Computed values

formula & system & method & remark & log10 of the pseudo-first-order Eyring rate constant per bond in s⁻¹ at 80 °C and 1 mol/L preassociated etchant & log10 of the pseudo-first-order Eyring rate constant per bond in s⁻¹ at 130 °C and 1 mol/L preassociated etchant \\
\hline
reaction in which H2SO5 oxidizes the Si-Si bond of the silicon model cluster Si(SiH3)3-SiH3 in water & 3 additional explicit water molecules, 1 M preassociated etchant, single-step oxidation & r2SCAN-D4/SMD//B3LYP-D4 & this method missed its lab check; the change with temperature is unreliable; another saddle is lower in this method & -2.4 & -1.7 \\